Formula  Case  Functional  Remark  +1/0 CTL referenced to the 4H-SiC VBM [eV]
a C dangling bond (backed by three Si, a C adatom on the hollow site) near the interface of SiO2 on the polar faces of 4H-SiC (model 4)  0.4 Å into the amorphous SiO2 from interface 1, the Si face, (0001), of 4H-SiC against SiO2  TASK  one site in one model; one charge is only metastable; the same calculation in HSE06 missed its lab check  -0.16